Calculated properties

crystal & symmetry & case & theory & density of states N(E) averaged over approximately E_F ± 0.2 eV [states/eV per atom] & ⟨v_F⟩ [10⁵ m/s] & max. atomic spin moment m_s [μB] & E_strained − E_unstrained [meV/atom] & axial stress under uniaxial loading (tensile positive) [GPa] \\
\hline
FePdS2 & P-6m2, #187 & ε = -3% along [0001], all other strain components zero & GGA-PBEsol & 0.806 & 2.996 & 0.001 & 16.66 & -13.12 \\